Computed values

## Mn2Au3Al (space group P4mm)
PET-OMat-S (machine-learned potential) results
VRH shear modulus G: 20.84 GPa
E_VRH: 58.69 GPa
single-crystal elastic constant C11: 107.7 GPa
single-crystal elastic constant C12: 106.1 GPa
single-crystal elastic constant C13: 89.76 GPa
single-crystal elastic constant C33: 194.7 GPa

## InGaNSb (space group P3m1)
SevenNet-l3i5 (machine-learned potential) results
VRH shear modulus G: 14.67 GPa
E_VRH: 40.45 GPa
single-crystal elastic constant C11: 71.39 GPa
single-crystal elastic constant C12: 47.61 GPa
single-crystal elastic constant C13: 40.76 GPa
single-crystal elastic constant C33: 101.7 GPa

## calcium copper silicide (CaCu3Si2) (space group C2/m)
SevenNet-0 (machine-learned potential) results
VRH shear modulus G: 29.10 GPa
E_VRH: 78.32 GPa
ΔE (vs. P6/mmm phase): -37.06 meV atom⁻¹
ν_VRH: 0.346
v_L (polycrystal): 4.936 km s⁻¹
aggregate shear-wave velocity V_S: 2.397 km s⁻¹

## Nb5Cr3 (space group P4/mmm)
PET-OMat-S (machine-learned potential) results
VRH shear modulus G: 33.56 GPa
E_VRH: 95.09 GPa
single-crystal elastic constant C11: 305.8 GPa
single-crystal elastic constant C12: 137.5 GPa
single-crystal elastic constant C13: 132.6 GPa
single-crystal elastic constant C33: 295.7 GPa